{"formula": "transition state of the gas-phase ligand exchange Ru(EtCp)(dmpd) + AlCl3 → Ru(dmpd)Cl + Al(EtCp)Cl2", "case": "singlet path, step 1 of 2; dmpd: 2,4-dimethylpentadienyl", "xc": "ωB97X-D3(BJ)", "Ru-C distance (bond that the reaction breaks) [Å]": 2.15, "Ru-C Mayer bond order (bond that the reaction breaks)": 1.48, "Al-Cl distance (bond that the reaction breaks) [Å]": 2.16, "Al-Cl Mayer bond order (bond that the reaction breaks)": 0.88, "Ru-Cl distance (bond that the reaction forms) [Å]": 2.82, "Ru-Cl Mayer bond order (bond that the reaction forms)": 0.26}